Calculated properties

Al4Au4SrY3 (space group Pm) | DFT (r2SCAN) | average distance between Sr and its 16 nearest neighbours: 3.420 Å | average distance between Y and its 16 nearest neighbours: 3.359 Å
Ba2SrAu3In9 (space group Fmm2) | DFT (r2SCAN) | average distance between Sr and its 16 nearest neighbours: 3.726 Å
Al4Au4Sr3Y (space group Pm) | DFT (r2SCAN) | average distance between Sr and its 16 nearest neighbours: 3.470 Å | average distance between Y and its 16 nearest neighbours: 3.407 Å
Ag4Ca3Pd4Sr (space group Pmm2) | DFT (r2SCAN) | average distance between Sr and its 16 nearest neighbours: 3.333 Å